DFT results

We ran RPBE + transition-state theory with r2SCAN vibrations on the W adatom on Si/W-terminated C11b WSi2(110) (ideal cut) (remark: the same calculation in r2SCAN missed its lab check on pure metals' adatoms; its lowest form is W on Si's site plus Si adatom; this ideal face wouldn't be stable in equilibrium) and found that its log10 D<sub>defect</sub> (cm²/s) at 300 °C, ⊥ [-110] is -21.3.
We ran RPBE + transition-state theory with r2SCAN vibrations on an adatom of silicon on the Si-terminated (112) facet of the C11b phase of MoSi<sub>2</sub> (surface atoms repositioned to the most stable arrangement identified in the cell of the ideal termination) (remark: the same calculation in r2SCAN missed its lab check on pure metals' adatoms; may depend on the cell's size; this form of the face wouldn't be stable in equilibrium) and found that its log10 D<sub>defect</sub> (cm²/s) at 300 °C, ⊥ [11-1] is -7.5.